First-principles data

Calculations on tetragonal silver perrhenate (space group I-4) with r2SCAN yield a lowest q = 0 optical phonon frequency ν_opt (minus sign if imaginary) of 33.60 cm^-1.
Calculations on orthorhombic SrTiSi2O7 (space group Cmcm) (-0.75% uniaxial deformation along [001]) with SevenNet-l3i5 (machine-learned potential) yield a strain-induced change in total energy of 0.524 meV/atom and a uniaxial stress (tension positive) of -1.738 GPa.
With N12, we obtain for trigonal HfZr2MoN4 (space group P3m1) a V/N of 11.0 Å³ per atom.
Calculations on hexagonal Mg3ZnO4 (space group P-6m2) (pressurized to 1.5 GPa) with r2SCAN yield an average lattice thermal conductivity at 300 K of 35.37 W/(m·K), a lattice contribution to the thermal conductivity normal to the c axis at 300 K of 31.85 W/(m·K), a lattice thermal conductivity parallel to c (300 K) of 42.42 W/(m·K) and an isotopically pure lattice thermal conductivity κ_pure at 300 K, averaged over x, y and z of 36.94 W/(m·K).
With DD-PBE0, we obtain for orthorhombic LuGaTe3 (space group Cmc2_1) (using the ScGaTe3 cell parameters) a calculated bandgap energy of 0.84 eV.
Calculations on Mg2SeTe (space group P4/mmm) (+2.25% shear strain between [100] and [001]) with PBEsol yield a strain-induced change in total energy of 1.255 meV/atom and a shear stress τ of 0.774 GPa.
Calculations on cubic lithium tetraselenophosphate (space group P-43m) with PET-OMAD-S (machine-learned potential) yield a lowest q = 0 optical phonon frequency ν_opt (minus sign if imaginary) of 36.35 cm^-1.
With r²SCAN+SOC, we obtain for trigonal SrCa2N2 (space group P-3m1) a V/N of 18.4 Å³ per atom.
Calculations on rhombohedral InGa6As7 (space group R3m) with r2SCAN yield a density of 5.327 g/cm^3, a nearest-neighbor distance averaged over all atoms of 2.462 Å, a lattice parameter a of 4.050 Å, a length of lattice vector c of 69.62 Å and a mean distance d_avg of the 4 nearest atoms from the As site of 2.483 Å.
With r2SCAN, we obtain for cubic Ca3GaO (space group Pm-3m) ((001)-plane biaxial strain: +1.6%, cell clamped out of plane) (remark: without LO-TO splitting) a maximum zone-center phonon frequency (no LO-TO splitting) of 306 cm^-1.
With LDA, we obtain for trigonal PtSSe (space group P-3m1) (remark: doubtful: the gap is so narrow that the bands may be crossed or inverted) a calculated Eg^dir of 0.484 eV.
With PBEsol, we obtain for In5As4Sb (space group R3m) (+0.75% uniaxial strain along [11-20]) a lowest q = 0 optical phonon frequency ν_opt (minus sign if imaginary) of 26.71 cm^-1.